Computed values

According to DFT-HSE06, NaSbTe2 (space group C2/c) has an energy of formation of -0.51 eV/atom.
According to DFT-r2SCAN, SrLi4CS (space group P-6m2) has an energy of formation of -0.26 eV/atom.
According to vdW-DF-cx, CdAuLa2Si2 (space group P-6m2) (remark: doubtful: it includes the strain energy of another functional's geometry) has an energy of formation of -0.68 eV/atom.
At the DFT-HSE06 level, AgCu2Sb (space group P4/mmm) shows an energy of formation of 0.04 eV/atom.
At the DFT-PBEsol level, Al2CuNi3 (space group P3m1) shows an energy of formation of -0.19 eV/atom.
According to DFT-HSE06, Sn2Ba (space group P6/mmm) (remark: doubtful: it includes the strain energy of another functional's geometry) has an energy of formation of -0.53 eV/atom.
At the PET-OMat-S (machine-learned potential) level, V7Cu (space group I4/mmm) shows an energy of formation of 0.05 eV/atom.
According to DFT-r2SCAN, ordered Mg1.5Zn0.5Cu (space group Cmmm) has an energy of formation of -0.08 eV/atom.
At the DFT-HSE06 level, Sc3As2Bi (space group P6_3/mmc) (remark: doubtful: it includes the strain energy of another functional's geometry) shows an energy of formation of -1.35 eV/atom.
At the revTPSS level, vanadium(II) oxide (space group R-3m) (R-3m symmetry prior to optimization) shows an energy of formation of -1.70 eV/atom. In experiments on VO (face-centred cubic, Fm-3m), the formation enthalpy is -431.8 kJ/mol (298 K).
At the SevenNet-0 (machine-learned potential) level, NaAu3TiTe4 (space group P-43m) shows an energy of formation of -0.47 eV/atom.
According to DFT-HSE06, MoTaHfS6 (space group R3) (remark: doubtful: it includes the strain energy of another functional's geometry) has an energy of formation of -1.18 eV/atom.